Computed values

rhombohedral BiInSe2 (R3m, No. 160) by r2SCAN+rVV10 → ΔE(VB1–VB2) 1.62 eV
Y3CuSnSe7 (P63) by DFT-r2SCAN → ΔE(VB1–VB2) 0.00 eV
hexagonal PrZn3P3 (P63/mmc, No. 194) by DFT-r2SCAN → ΔE(VB1–VB2) 0.00 eV
tetragonal Ac2NTeF (I-4m2, No. 119) by r2SCAN+rVV10 → ΔE(VB1–VB2) 0.58 eV
RaIn2F8 (C2/m) by DFT-r2SCAN → ΔE(VB1–VB2) 0.34 eV
beta-MoSi2 (P6222) by DFT-r2SCAN → ΔE(VB1–VB2) 1.16 eV
hilgardite-3A (Ca2B5O9Cl·H2O) (P1, No. 1) by DFT-r2SCAN → ΔE(VB1–VB2) 0.03 eV
orthorhombic Ag2MgF4 (Cmmm, No. 65) by DFT-r2SCAN → ΔE(VB1–VB2) 0.13 eV
orthorhombic Na3AlP2 (Ibam, No. 72) by DFT-r2SCAN → ΔE(VB1–VB2) 0.16 eV
tetragonal Si2H2S3 (P-421c, No. 114) by r2SCAN+rVV10 → ΔE(VB1–VB2) 0.00 eV
LiInZrS4 (Imma) by DFT-r2SCAN → ΔE(VB1–VB2) 0.00 eV
monoclinic AsSeS (P21, No. 4) by r2SCAN+rVV10 → ΔE(VB1–VB2) 0.00 eV
rhombohedral Ca4N2ClF (R-3m, No. 166) by DFT-r2SCAN → ΔE(VB1–VB2) 0.00 eV
pyrite-type MgSe2 (Pa-3) by DFT-r2SCAN → ΔE(VB1–VB2) 0.00 eV
rhombohedral K3Tl3PbBr8 (R-3m, No. 166) by r2SCAN+rVV10 → ΔE(VB1–VB2) 0.06 eV
orthorhombic Mg2(SeO3)F2 (Pnma, No. 62) by DFT-r2SCAN → ΔE(VB1–VB2) 0.00 eV
RbNaInBr3 (P21/m) by r2SCAN+rVV10 → ΔE(VB1–VB2) 0.26 eV
orthorhombic YSc2N3 (Immm, No. 71) by DFT-r2SCAN → ΔE(VB1–VB2) 0.00 eV
KPrGeS4 (P21) by r2SCAN+rVV10 → ΔE(VB1–VB2) 0.14 eV
Rb3TlTe2 (Ibam) by r2SCAN+rVV10 → ΔE(VB1–VB2) 0.30 eV
monoclinic C4H8Cd3N6O10S2 (P21/c, No. 14) by r2SCAN+rVV10 → ΔE(VB1–VB2) 0.00 eV
Al2O3 (P1) by DFT-r2SCAN → ΔE(VB1–VB2) 0.14 eV
monoclinic C16H16BrF3O2 (P21, No. 4) by r2SCAN+rVV10 → ΔE(VB1–VB2) 0.04 eV
MgSeO4 (Pnma) by DFT-r2SCAN → ΔE(VB1–VB2) 0.00 eV